Computed values

r2SCAN on HSE06 geometries run on diamond cubic Si [Fd-3m], interstitial Ru, charge +1, spin 1/2, about D2d symmetry, nucleus: Si with 4 Si at 2.35 to 2.38 Å and 1 Ru at 2.77 Å, 2.77 Å from the atom with the most spin, mean of 2 alike finished: net spin on the atom (in its Voronoi cell) = 0.015 electrons